Simulation summary

formula, space group, theory, result
NiGa(BO3)2, P-1, r²SCAN+U, Ni-projected mean phonon frequency 293 cm-1; Ga-projected mean phonon frequency 217 cm-1; B-projected mean phonon frequency 882 cm-1; O-projected mean phonon frequency 543 cm-1
strontium copper iron oxide (Sr3CuFe2O8), "Pmm2, no. 25", r²SCAN+U, Sr-projected mean phonon frequency 136 cm-1; Cu-projected mean phonon frequency 235 cm-1; Fe-projected mean phonon frequency 282 cm-1; O-projected mean phonon frequency 343 cm-1
orthorhombic antiperovskite Ca3GeO, "Pnma, no. 62", r2SCAN, Ca-projected mean phonon frequency 184 cm-1; Ge-projected mean phonon frequency 120 cm-1; O-projected mean phonon frequency 350 cm-1
MnZr(AsO4)2, "I-4m2, no. 119", r²SCAN+U, Mn-projected mean phonon frequency 185 cm-1; Zr-projected mean phonon frequency 224 cm-1; As-projected mean phonon frequency 337 cm-1; O-projected mean phonon frequency 462 cm-1
La4RhO7, C2/m, r2SCAN, La-projected mean phonon frequency 136 cm-1; Rh-projected mean phonon frequency 189 cm-1; O-projected mean phonon frequency 350 cm-1
dysprosium aluminum carbide (Dy3AlC), "Pm-3m, no. 221", r2SCAN, Dy-projected mean phonon frequency 101 cm-1; Al-projected mean phonon frequency 182 cm-1; C-projected mean phonon frequency 433 cm-1
HoCrTeO6, "P-31c, no. 163", r²SCAN+U, Ho-projected mean phonon frequency 125 cm-1; Cr-projected mean phonon frequency 333 cm-1; Te-projected mean phonon frequency 263 cm-1; O-projected mean phonon frequency 474 cm-1
Zn2TeSe, P-4m2, r²SCAN+rVV10, Zn-projected mean phonon frequency 143 cm-1; Te-projected mean phonon frequency 122 cm-1; Se-projected mean phonon frequency 154 cm-1
HfMoSi, Pnma, r2SCAN, Hf-projected mean phonon frequency 128 cm-1; Mo-projected mean phonon frequency 205 cm-1; Si-projected mean phonon frequency 354 cm-1
Zr(AsO4)F, C2/m, r2SCAN, Zr-projected mean phonon frequency 227 cm-1; As-projected mean phonon frequency 347 cm-1; O-projected mean phonon frequency 470 cm-1; F-projected mean phonon frequency 306 cm-1
YTeO3(NO3), "Cmce, no. 64", r²SCAN+rVV10, Y-projected mean phonon frequency 185 cm-1; N-projected mean phonon frequency 930 cm-1; Te-projected mean phonon frequency 199 cm-1; O-projected mean phonon frequency 454 cm-1
PbFCl-type NdSF, -, r2SCAN, Nd-projected mean phonon frequency 127 cm-1; S-projected mean phonon frequency 243 cm-1; F-projected mean phonon frequency 265 cm-1